Relaxed structures from a DFT study of the aqueous cleavage of the Mo-O bond of MoO2(OH)-OMoO2OH (a cluster model of MoO3) by F⁻; 3 further explicit waters

They can include metastable forms and fragments. Learned potentials proposed many of the starting structures.

An intermediate (1 F, 8 H, 2 Mo and 10 O atoms, charge -1, singlet), relaxed in B3LYP-D4 in a continuum of water:
21
pbc="F F F"
O 2.131 1.32 1.767
Mo 2.265 0.706 0.138
O 2.553 -1.017 0.188
O 3.596 1.483 -0.651
O 0.682 1.057 -0.807
Mo -1.188 1.176 -1.12
O -1.624 2.392 -0.012
O -1.165 1.957 -2.636
O -0.688 -0.843 -2.192
F -2.933 0.37 -1.352
O 0.249 -2.399 -0.211
O -1.301 -0.306 0.649
O -0.308 0.76 2.905
H 0.591 1.015 2.586
H -0.332 -1.536 -1.577
H -0.945 0.082 1.496
H -0.753 1.6 3.099
H -0.811 -1.148 0.504
H 0.275 -3.363 -0.12
H -1.455 -1.245 -2.629
H 1.159 -2.061 -0.027

The products' complex (1 F, 8 H, 2 Mo and 10 O atoms, charge -1, singlet), relaxed in B3LYP-D4 in a continuum of water:
21
pbc="F F F"
O 0.42 1.569 1.32
Mo -0.307 0.363 2.366
O -1.772 -0.16 1.602
O -0.623 1.048 4.109
O 0.772 -0.988 2.51
Mo -0.358 0.707 -2.437
O -1.808 0.583 -3.327
O -0.97 1.796 -1.016
O 0.6 1.799 -3.338
F 0.509 -0.908 -3.05
O 1.18 -2.111 0.004
O -1.123 -0.991 -1.007
O 1.482 0.424 -0.984
H -1.304 1.732 4.233
H 1.569 -0.521 -0.715
H 1.128 -1.897 0.962
H 1.661 -2.948 -0.074
H -0.507 1.835 -0.142
H -1.502 -0.653 -0.165
H 1.334 0.895 -0.134
H -0.383 -1.574 -0.715

The reactants' complex (1 F, 8 H, 2 Mo and 10 O atoms, charge -1, singlet), relaxed in B3LYP-D4 in a continuum of water:
21
pbc="F F F"
O -0.335 0.105 -1.986
Mo 0.978 -0.978 -1.587
O 2.477 -0.102 -1.605
O 1.047 -2.251 -2.747
O 0.683 -1.7 0.169
Mo -0.633 -1.576 1.478
O -0.662 0.02 2.104
O -0.32 -2.663 2.752
O -2.27 -1.983 0.738
F 2.815 0.959 2.432
O -2.939 -0.408 -1.185
O 2.288 1.961 0.278
O -0.43 2.053 0.09
H 2.48 1.291 -0.417
H -2.615 -1.343 0.009
H -2.045 -0.189 -1.542
H -3.299 0.436 -0.87
H 1.302 2.079 0.226
H 2.589 1.368 1.536
H -0.625 1.441 0.828
H -0.485 1.479 -0.703
